First-principles data

r2SCAN+rVV10 predicts that monoclinic CdISb (P2_1/m) has a mean electron mass of 0.24 m_e.

r²SCAN predicts that hexagonal Au2In3 (P6_3/mmc) has an elastic constant (C11) of 91.5 GPa, an elastic constant (C12) of 66.4 GPa, an elastic constant (C13) of 63.2 GPa, an elastic constant (C33) of 131 GPa and an elastic constant (C44) of 27.3 GPa.

r2SCAN+U shifted to the HSE06 gap predicts that Ba2La2CoTe2O12 (R-3) has a refractive index at long wavelengths of 2.00, an electronic permittivity of 4.00, a refractive index at 589 nm of 2.04, a birefringence at long wavelengths of 0.047, a birefringence at 589 nm of 0.051 and a Abbe number of 37.

r²SCAN gives orthorhombic CdGeLi2O4 (Pmn2_1) an electrons per atom (filled shells, O 2p) of 5.2 and a band centre from the valence band top (filled shells, O 2p) of -1.62 eV.

r²SCAN gives YCu2Ga3 (P6/mmm) an interband ε2 (0.5 eV) of 25, an interband ε2 (0.75 eV) of 18, an interband ε2 (1 eV) of 20, an interband ε2 (1.25 eV) of 27, an interband ε2 (1.5 eV) of 32 and an interband ε2 (2 eV) of 33.

HSE predicts that monoclinic Br4Cs3Tl (P2/c) has a calculated least direct gap of 4.75 eV, a calculated band gap with spin-orbit coupling of 4.44 eV and a calculated least direct gap with spin-orbit coupling of 4.44 eV.

r2SCAN+rVV10 predicts that AgHgTeI (R3m) has an electrons per atom (filled shells, Ag 4d) of 9.9, a band centre from the valence band top (filled shells, Ag 4d) of -3.43 eV, an electrons per atom (filled shells, Hg 5d) of 10, a band centre from the valence band top (filled shells, Hg 5d) of -6.91 eV, an electrons per atom (filled shells, Te 5s) of 1.9 and a band centre from the valence band top (filled shells, Te 5s) of -11.23 eV.

r²SCAN gives orthorhombic LaNiZn3 (Cmcm) an electrons per atom (filled shells, Zn 3d) of 10 and a band centre from the Fermi level (filled shells, Zn 3d) of -7.42 eV.

r²SCAN predicts that hexagonal Ga2Mg6Pd (P-62m) has an interband ε2 (0.5 eV) of 94, an interband ε2 (0.75 eV) of 83, an interband ε2 (1 eV) of 57, an interband ε2 (1.25 eV) of 36, an interband ε2 (1.5 eV) of 39 and an interband ε2 (2 eV) of 23.

r2SCAN+rVV10 gives triclinic C26H36N2O6P2 (P-1) an electron density of states mass of 9.7 m_e, an effective density of conduction states at 300 K of 7.6e+20 per cm³, a distance to the next conduction band of 0.00 eV, a hole mass of 37 m_e, a hole density of states mass of 10 m_e and an effective density of valence states at 300 K of 8.3e+20 per cm³.

r²SCAN gives cubic OSc3Zn3 (Fd-3m) a reflectance (450 nm) of 44 %, a reflectance (550 nm) of 48 %, a reflectance (633 nm) of 56 % and a reflectance (650 nm) of 58 %.

r²SCAN predicts that Au5In4Sn (I4/m) has an interband ε2 (3 eV) of 4.5 and an interband ε2 (5 eV) of 3.5.

r²SCAN gives tetragonal Ag2PtY (I4/mmm) an interband ε2 (0.5 eV) of 16, an interband ε2 (0.75 eV) of 13, an interband ε2 (1 eV) of 15, an interband ε2 (1.25 eV) of 13, an interband ε2 (1.5 eV) of 13 and an interband ε2 (2 eV) of 18.

r2SCAN shifted to the HSE06 gap predicts that Hg3ZrSe2F6 (P-3m1) has a refractive index at long wavelengths of 2.02, an electronic permittivity of 4.10, a refractive index at 589 nm of 2.09, a birefringence at long wavelengths of 0.096, a birefringence at 589 nm of 0.108 and a Abbe number of 20.

r²SCAN gives La2Ni3AgGe4 (P-4m2) a mean interband ε2 from 800 to 2500 nm of 28.

r²SCAN predicts that orthorhombic GaNaOSe (Pmc2_1) has a field gradient Vzz (Se) of -22.3 ×10²¹ V/m² and a field gradient's asymmetry (Se) of 0.62.

HSE predicts that orthorhombic Cl7K2RbSn2 (Imm2) has a calculated least direct gap of 2.99 eV, a calculated band gap with spin-orbit coupling of 2.88 eV and a calculated least direct gap with spin-orbit coupling of 2.88 eV.

r²SCAN gives MgNbRhZn (F-43m) a colour CIELAB (L*) of 84, a colour CIELAB (a*) of 1, a colour CIELAB (b*) of 5 and a colour CIELAB (C*) of 5.

r2SCAN+U gives tetragonal MoNpO6Sc (P4_2nm) a volume of 12.8 Å³/atom.

r²SCAN gives monoclinic In3La2Ni2 (C2/m) a mean Bader basin volume (La) of 24.0 Å³, a mean Bader basin volume (Ni) of 18.5 Å³ and a mean Bader basin volume (In) of 24.3 Å³.

r2SCAN with spin–orbit coupling gives BaSr3S4 (P4/mmm) a valence spin splitting of 0.00 meV, a valence spin splitting coefficient α of 0.00 eV Å, a conduction spin splitting of 0.00 meV and a conduction spin splitting coefficient α of 0.00 eV Å.

r²SCAN gives hexagonal N2SbSc4Sn (P-6m2) a resistivity times mean free path along worst axis of 36.8 ×10⁻¹⁶ Ω m².

r²SCAN gives monoclinic Ca2Cu2Ir (C2/c) a states at the Fermi level of 0.39 per eV per atom.

HSE gives triclinic C13H20BNO2 (P-1) a calculated least direct gap of 5.07 eV and a calculated band gap with spin-orbit coupling of 5.07 eV.